compound  functional  remark  hop frequency per pathway for crossing the descending step at 25 °C [s⁻¹]  hop frequency per pathway for crossing the descending step at 100 °C [s⁻¹]  hop frequency per pathway for crossing the descending step at 250 °C [s⁻¹]  hop frequency per pathway for crossing the descending step at 400 °C [s⁻¹]
Mo/Rh(111) (single adatom, B step, triangular microfacet)  transition-state theory on PBEsol  the same calculation in r2SCAN+rVV10 missed its lab check on barriers; the adatom is metastable, as it's lower once it enters or rearranges the surface  13  2700  1.2e+06  3.3e+07
a single Cu adatom at a B step (with a triangular microfacet) of Cu(111)  transition-state theory on r2SCAN+rVV10  this method missed its lab check on barriers  1100  80000  1.1e+07  1.6e+08